| Formula | System | Method | Remark | Deformation energy of the sheet [eV] |
|---|---|---|---|---|
| one Sc atom on free-standing monolayer 1T-PtS2 with one S vacancy in the upper face | at the transition state for passing through | r²SCAN+rVV10 | - | 4.24 |
| one Ca adatom on free-standing monolayer h-BN carrying a single Stone-Wales defect | transition-state structure for through-plane migration across the sheet | r²SCAN+rVV10 | the atom heals the defect | 0.92 |
| V/1H-MoSe₂ free-standing monolayer with a four-Se vacancy cluster made of two adjacent empty columns (one V atom) | transition-state structure for through-plane migration across the sheet | r²SCAN+rVV10 | - | 1.13 |
| one Ti adatom on freestanding perfect 1H-MoS₂ monolayer with the in-plane lattice expanded by 6% biaxially | transition-state structure for through-plane migration across the sheet | r²SCAN+rVV10 | the highest hop lies on one face, not in the crossing | 1.04 |